Computed values

HSE06+D3(BJ) gives a 2D form of Bi5SbS2Te7 [Cm, #8] (2 layers) an EA of 4.42 eV. HSE06 hybrid DFT gives TlCdInBr6 (11-20) [P312, #149] (10.5 Å film) an EA of 3.68 eV. TASK predicts that KRhSe2 (10-10) [P-3m1, #164] (13.2 Å film) has an EA of 2.52 eV. HSE06 hybrid DFT gives the (10-10) surface of ZnRhF6 [R-3] (4.3 Å film) (remark: doubtful: this k-mesh is coarse for a metal) an EA of 9.30 eV. HSEsol predicts that LaSeO3F (010) [P-1, #2] (13.4 Å film) has an EA of 0.90 eV. N12-SX predicts that InGa3Al2P6 (100) [C2, #5] (5.9 Å film) has an EA of 4.76 eV. HSEsol gives a 2D form of ordered Sb2S0.5Te2.5 [Cm, #8] (1 layer) (remark: doubtful) an EA of 4.19 eV. optPBE-vdW predicts that the (11-20) surface of potassium hexafluoroosmate(V) (KOsF6) [R-3, #148] (11.3 Å film) has an EA of 6.43 eV. TPSS predicts that Zn3S2Se (11-20) [P3m1, #156] (3.9 Å film) has an EA of 3.05 eV. DFT (PBEsol) gives the (11-20) surface of strontium hexafluorogermanate (SrGeF6) [R-3m, #166] (10.7 Å film) an EA of 3.81 eV. HSE06 hybrid DFT predicts that ordered Sc0.2In0.8N (100) [I4/m, #87] (10.9 Å film) has an EA of 4.06 eV. r2SCAN meta-GGA predicts that ordered InP0.6Sb0.4 (100) [C2, #5] (9.7 Å film) has an EA of 3.33 eV. DFT-LDA predicts that PbSnSe2 (11-20) [R-3m, #166] (6.4 Å film) has an EA of 4.40 eV. HSE06 hybrid DFT gives a 2D form of SiAsS an EA of 3.54 eV. DFT (PBEsol) gives the (100) surface of Cs2UO4 [I4/mmm] (4.4 Å film) an EA of 1.85 eV. DFT (PBEsol) predicts that PbTi2O5 (100) [Pmmn, #59] (9.3 Å film) has an EA of 2.99 eV. DFT (PBEsol) predicts that TiSnS3Se (110) [Imm2, #44] (15.1 Å film) has an EA of 5.52 eV. r²SCAN+rVV10 gives CaZnPH (11-20) [P63mc, #186] (9.9 Å film) an EA of 2.81 eV. HSE06 hybrid DFT gives the (111) surface of Ba2MgH6 [Fm-3m] (9.2 Å film) an EA of 0.82 eV. HSE06 hybrid DFT gives Pb4SnTe5 (100) [I4/mmm, #139] (4.5 Å film) an EA of 3.44 eV. HSE06 hybrid DFT predicts that Pb2Sn2S3Se (110) [P4mm, #99] (11.7 Å film) has an EA of 2.88 eV. r2SCAN meta-GGA gives BeHgZnS3 (100) [Imm2, #44] (7.4 Å film) an EA of 4.04 eV. HISS gives LiCrSe2 (11-20) [R-3m, #166] (11.0 Å film) an EA of 4.75 eV. WC predicts that TaNO (110) [I41md, #109] (9.7 Å film) has an EA of 4.30 eV. r2SCAN meta-GGA predicts that MnSn4Te5 (110) [I4, #79] (13.8 Å film) (remark: not the ground state) has an EA of 3.81 eV. DFT-LDA predicts that HfSnS3Se (110) [Imm2, #44] (5.2 Å film) has an EA of 4.92 eV. HSE06 hybrid DFT predicts that PbCd3S4 (010) [Cm, #8] (10.5 Å film) has an EA of 3.41 eV. r2SCAN meta-GGA gives NaIBr2 (11-20) [P63/mmc, #194] (4.6 Å film) an EA of 4.54 eV. BEEF-vdW predicts that the (11-20) surface of SrIn2N2 [P63/mmc] (7.0 Å film) has an EA of 3.28 eV. HISS predicts that SrNiF4 (010) [Cmc21, #36] (14.3 Å film) (remark: not the ground state) has an EA of 1.60 eV. rVV10 gives a 2D form of ZrSnS4 [Pmc21, #26] (2 layers) an EA of 6.46 eV. HISS predicts that a (11-20)-oriented slab of YTlGeBr6 (about 14 Å thick (on the ordered crystal's own axes), with Cl for the outermost Br) has an EA of 2.66 eV.